Simulation summary

We ran HSE06 hybrid DFT on ordered Mg0.2Zn0.8Rh in P4/mmm, no. 123 and found that its density of electronic states g(E) within roughly 0.2 eV on either side of the Fermi level is 0.354 states/eV per atom. We ran MS-B86bl on a slab model of the (001) surface of Ga2AuBa (about 14 Å thick (on the ordered crystal's own axes)) and found that its density of electronic states g(E) within roughly 0.2 eV on either side of the Fermi level is 0.533 states/eV per atom. When Zn2AgAu2Sr in P-3m1, no. 164 is calculated with optB88-vdW, the density of electronic states g(E) within roughly 0.2 eV on either side of the Fermi level is 0.376 states/eV per atom. We ran r2SCAN meta-GGA on TiWGe4 in F222 and found that its density of electronic states g(E) within roughly 0.2 eV on either side of the Fermi level is 0.361 states/eV per atom. We ran DFT (PBEsol) on a slab model of the (100) surface of SnInAu2 (about 8 Å thick ({11-20} on the underlying hexagonal axes)) (remark: doubtful) and found that its density of electronic states g(E) within roughly 0.2 eV on either side of the Fermi level is 0.458 states/eV per atom. We ran DFT (PBEsol) on the (100) surface of CaCo2P2 in P4/nmm (15.4 Å film) and found that its density of electronic states g(E) within roughly 0.2 eV on either side of the Fermi level is 0.621 states/eV per atom. We ran r2SCAN meta-GGA on a (1 0 0)-oriented surface of IrTiHf2O8 in Cmm2, no. 35 (10.0 Å film) and found that its density of electronic states g(E) within roughly 0.2 eV on either side of the Fermi level is 0.278 states/eV per atom, its spin polarization near EF is -54.77 % and its maximum spin magnetic moment on a single atom is 0.863 Bohr magnetons. When a (1 0 0)-oriented surface of Sn6Au2Pd in C2/m, no. 12 (20.2 Å film) is calculated with HSE06 hybrid DFT, the density of electronic states g(E) within roughly 0.2 eV on either side of the Fermi level is 0.386 states/eV per atom. When a (0 0 1)-oriented surface of InPdBa in C2/m, no. 12 (22.8 Å film) is calculated with DFT (PBEsol), the density of electronic states g(E) within roughly 0.2 eV on either side of the Fermi level is 0.666 states/eV per atom. We ran DFT (PBEsol) on a (1 1 0)-oriented surface of CoCrTi2 in Fm-3m, no. 225 (4.2 Å film) and found that its density of electronic states g(E) within roughly 0.2 eV on either side of the Fermi level is 1.411 states/eV per atom, its spin polarization near EF is -32.32 % and its maximum spin magnetic moment on a single atom is 2.238 Bohr magnetons. We ran HSE06 hybrid DFT on a (0 1 0)-oriented surface of BiSn5Se6 in C2/m, no. 12 (18.6 Å film) and found that its density of electronic states g(E) within roughly 0.2 eV on either side of the Fermi level is 0.247 states/eV per atom. When the (100) surface of Ag2CuInS4 in I-4 (8.4 Å film) is calculated with HSE06 hybrid DFT, the density of electronic states g(E) within roughly 0.2 eV on either side of the Fermi level is 0.276 states/eV per atom.